formula; symmetry; functional; average volume per atom [Å^3/atom]
Ga2SiO5; Pnnm; SevenNet-0 (machine-learned potential); 12.1